| Formula | Functional | Remark | Segregation energy from its most stable site in bulk Rh (negative if bound) [eV] |
|---|---|---|---|
| F diffusion along the Σ9 (114)[1-10] STGB in fcc Rh | r²SCAN | this method missed its lab check | -0.87 |